Simulation summary

With HSE06 on r2SCAN geometries, we obtain for a Zn atom (neighbours O at 1.93, 1.99 and 2.00 Å; H at 1.66 Å; nearest metal Zn at 2.58 Å; 1.66 Å from the defect) at an O vacancy holding one H (charge -1; as H on metal; the missing O was bonded to 1 In, 1 Ga and 1 Zn; nearest metals In at 1.7 Å, Ga at 1.8 Å, Zn at 2.1 Å, Zn at 2.8 Å and Ga at 3.1 Å) in melt-quenched amorphous InGaZnO4 (quench rate 3 K/ps) (remark: such values missed their lab check; a learned potential made the glass; metals trap two of the electrons, and in HSE06 such forms are almost never as stable as charge +1) a quadrupole coupling C_Q of ⁶⁷Zn of 15.0 MHz and a field-gradient asymmetry η of 0.52.